Computed values

| Compound | Symmetry | Case | Theory | Calculated band gap [eV] |
|---|---|---|---|---|
| Ti3PO2 | P-3m1 | - | HSE | 0.00 |
| Y4CNS2 | P2/m | +1.6% biaxial strain in the (001) plane | HSE | 0.00 |